Calculated properties

Compound  Space group  Method  Result
Tl-2212 (Tl<sub>2</sub>Ba<sub>2</sub>CaCu<sub>2</sub>O<sub>8</sub>)  -  r2SCAN+U  average net Bader charge per Tl atom 1.41 e; average net Bader charge per Ba atom 1.56 e; average net Bader charge per Ca atom 1.58 e; average net Bader charge per Cu atom 1.05 e; average net Bader charge per O atom -1.20 e
orthorhombic Ba<sub>2</sub>Pt<sub>5</sub>Au<sub>5</sub>  Pmmm, #47  DFT-r2SCAN  formation energy from the elements -0.6 eV/atom